DFT results

initially bare Al(110), then modified (added F: 6.7 per nm²), recoil ejection of AlF from the surface, kick along the outward normal to the group AlF as a whole with ligands that it shared with its neighbours, which has 7 Al-Al and 1 F-Al bonds to the surface and whose Al lies 3.85 Å below the highest atom, 0.90 nm² cell at 0 K by RPBE on r2SCAN geometries (remark: the same calculation in r2SCAN missed its lab check on differences between elements' cohesive energies) => neutral AlF removal energy at frozen geometry 3.05 eV
OH-covered a-HfO2 (6.7 per nm²), recoil ejection of Hf(OH) from the surface, kick along the outward normal to the group Hf(OH) as a whole, which has 5 Hf-O bonds to the surface and whose Hf lies 3.64 Å below the highest atom, 1.19 nm² cell at 0 K by DFT (r2SCAN) (remark: not checked against measurements; a learned potential made the glass) => neutral Hf(OH) removal energy at frozen geometry 19.89 eV
rearranged amorphous Al2O3 with OH, then modified by adding 1.8 HF per nm², recoil ejection of AlF2 from the surface, kick along the outward normal to the group AlF2 as a whole, which has 2 Al-O bonds to the surface and whose Al lies 1.68 Å below the highest atom, 1.11 nm² cell at 0 K by HSE06 on r2SCAN geometries (remark: not checked against measurements; a learned potential made the glass) => neutral AlF2 removal energy at frozen geometry 8.46 eV
Si0.5Ge0.5(100)-(2×1), with one H on each dimer atom, then modified (H replaced by F: 6.5 per nm²), recoil ejection of Si from the surface, kick along the outward normal to the Si atom and not to its ligands, which has 3 Si-F and 1 Si-Ge bonds to the surface or its ligands and lies 0.98 Å below the highest atom, 1.22 nm² cell at 0 K by HSE06 on r2SCAN geometries (remark: not checked against measurements) => single-point removal energy of neutral Si with no geometry optimization 18.15 eV
bare hexagonal La2O3(0001), recoil ejection of O from the surface, kick along the outward normal to the O atom, which has 3 O-La bonds to the surface and is outermost, 1.20 nm² cell at 0 K by DFT (r2SCAN) (remark: not checked against measurements) => single-point removal energy of neutral O with no geometry optimization 9.69 eV
initially bare Cu(111), then modified (added H: 1.5 per nm²), recoil ejection of H from the surface, kick along the outward normal to the H atom, which has 3 H-Cu bonds to the surface and is outermost, 0.66 nm² cell at 0 K by r2SCAN+rVV10 on r2SCAN geometries (remark: the same calculation in r2SCAN missed its lab check on differences between elements' cohesive energies) => single-point removal energy of neutral H with no geometry optimization 2.68 eV
rearranged form of amorphous SiO2 with free OH, then modified (added HCl: 4.1 per nm²), recoil ejection of SiCl2 from the surface, kick along the outward normal to the group SiCl2 as a whole, which has 2 Si-O bonds to the surface and whose Si lies 1.29 Å below the highest atom, 1.45 nm² cell at 0 K by RPBE on r2SCAN geometries (remark: not checked against measurements; a learned potential made the glass) => neutral SiCl2 removal energy at frozen geometry 9.02 eV
clean Ge(100)-p(2×2) buckled-dimer surface after addition of 12.5 Cl atoms per nm², recoil ejection of Cl from the surface, kick along the outward normal to the Cl atom, which has 1 Cl-Ge bond to the surface and is outermost, 1.28 nm² cell at 0 K by PBEsol on r2SCAN geometries (remark: the same calculation in r2SCAN missed its lab check on differences between elements' cohesive energies) => single-point removal energy of neutral Cl with no geometry optimization 3.79 eV
Si(111), with one H on each top Si atom, then modified (H replaced by I: 2.6 per nm²), recoil ejection of SiI from the surface, kick along the outward normal to the group SiI as a whole, which has 3 Si-Si bonds to the surface and whose Si lies 2.48 Å below the highest atom, 1.15 nm² cell at 0 K by RPBE on r2SCAN geometries (remark: the same calculation in r2SCAN missed its lab check on differences between elements' cohesive energies) => neutral SiI removal energy at frozen geometry 5.31 eV
initially bare TiN(100), then modified (N replaced by 3 Cl: 2.8 per nm²), recoil ejection of Cl from the surface, kick along the outward normal to the Cl atom, which has 3 Cl-Ti bonds to the surface and lies 1.02 Å below the highest atom, 0.71 nm² cell at 0 K by DFT (r2SCAN) (remark: not checked against measurements) => single-point removal energy of neutral Cl with no geometry optimization 4.85 eV
F/H-terminated GaN(10-10) surface, with one F atop every topmost Ga and one H atop every topmost N, recoil ejection of NH from the surface, kick along the outward normal to the group NH as a whole, which has 3 N-Ga bonds to the surface and whose N lies 1.60 Å below the highest atom, 0.99 nm² cell at 0 K by DFT (r2SCAN) (remark: not checked against measurements) => neutral NH removal energy at frozen geometry 6.70 eV
AlN(0001), with three F for every four top Al atoms, recoil ejection of F from the surface, kick along the outward normal to the F atom, which has 1 F-Al bond to the surface and is outermost, 1.00 nm² cell at 0 K by PBEsol on r2SCAN geometries (remark: not checked against measurements) => single-point removal energy of neutral F with no geometry optimization 7.18 eV